Q: What does r2SCAN+rVV10 give for substitutional N on the S site in freestanding 2H-MoS2 monolayer (remark: a lower bound, as the guest's own compounds aren't counted; not checked against measurements)?
A: The neutral-state formation energy, Mo-rich, relative to N2 gas for N is 0.50 eV and the neutral-state formation energy, S-rich, relative to N2 gas for N is 1.89 eV.